First-principles data

| crystal | space group | case | functional | remark | result |
|---|---|---|---|---|---|
| MgSnO3 | P21/c | - | DFT-r2SCAN | - | mass density 5.81 g/cc; energy relative to the most stable decomposition products 42 meV atom⁻¹; crystal binding energy relative to isolated atoms 4.97 eV/atom |
| ScLiTe2 | P3m1, #156 | - | DFT-r2SCAN | - | mean atomic volume 29 Å³ per atom |
| InPdRhMn(12-2) | P2_1/m, #11 | - | DFT-r2SCAN | - | work function 4.6 eV |
| Cu3Sc2GaO6 | P63/mcm | N on O's site | r2SCAN, against HSE06's band edges | - | defect acceptor level above the valence band edge 0.66 eV; deepest defect energy level (above the VBM or below the CBM, whichever is closer) 0.66 eV; acceptor-related emission peak energy 2.40 eV; classical capture barrier 3.54 eV |
| Au2V4C3 | C2/m, #12 | - | DFT-r2SCAN | - | shear modulus 84 GPa; Young's modulus of elasticity 221 GPa |
| Sn3PbO8 | P-3m1, #164 | - | r2SCAN+rVV10 | - | mean atomic volume 13 Å³ per atom |
| Li5Ge2 | R-3m | - | r2SCAN+rVV10 | - | net magnetization 0.0 Bohr magnetons per atom |
| V3NiO6(10-14) | R-3, #148 | - | DFT-r2SCAN | - | surface energy γ 1.3 J m-2 |
| Au4Nb2Ta7C6 | P2/m, #10 | - | DFT-r2SCAN | - | net magnetization 0.0 Bohr magnetons per atom |
| Zr2Sc4C5 | C2/m, #12 | - | DFT-r2SCAN | - | shear modulus 101 GPa; Young's modulus of elasticity 242 GPa |
| CdMgCa2S4 | P4/mmm, #123 | - | r2SCAN+rVV10 | - | ionisation energy of a hydrogen-like donor 4.1 meV; donor Bohr radius 65.4 Å; effective static dielectric constant seen by a point charge 26.8 |
| Ga2CuLi4SbS8(102) | P-42m, #111 | - | r2SCAN+rVV10 | may be polar | surface energy γ 0.7 J m-2 |
| AuCaSb(0001) | P6_3/mmc, #194 | - | DFT-r2SCAN | - | surface energy γ 0.7 J m-2 |
| Tl2Ga2SeS3 | C2/c | - | DFT-r2SCAN | - | mean atomic volume 26 Å³ per atom |
| ordered NiGe0.125Si0.875(110) | P-1, #2 | no spin | DFT-r2SCAN | - | surface energy γ 1.9 J m-2 |
| CsRb3Cd4Cl12 | Im-3 | (211) surface | r2SCAN+rVV10 | - | surface energy γ 0.4 J m-2 |